Within Boltzmann equation in r2SCAN+U, KNi2CoO6 (C2/m) is found to have a mean lattice thermal conductivity at 300 K by the Boltzmann equation in r2SCAN+U of 35.64 W/(m K) and a share of the lattice thermal conductivity that is tunnelling between modes at 300 K by the Boltzmann equation in r2SCAN+U of 1 %.